Simulation summary

Within DFT (r2SCAN), N substituting for C in Zr2CS MAX phase in P63/mmc (1 in 8) (remark: doubtful: it includes the strain energy of another functional's geometry) is found to have a substitutional energy of -1.20 eV.

Within DFT-PBEsol, Ba(Sr) (10-fold site) in Sr₄As₂O in I4/mmm, No. 139 (1 in 20) (remark: doubtful) is found to have a substitutional energy of -0.05 eV.

Within DFT-PBE, Sn substituting for Al in BaAlSiH in P3m1 (under +0.5% of biaxial strain in the (0001) plane (on the ordered crystal's own axes), 1 in 9) (remark: doubtful) is found to have a substitutional energy of 0.85 eV.

Ba(Sr) in SrCaTi₂O₆ in I4̄2m, No. 121 (1 in 4) was studied in DFT-PBEsol (remark: doubtful: it includes the strain energy of another functional's geometry), where its substitutional energy equals 0.41 eV.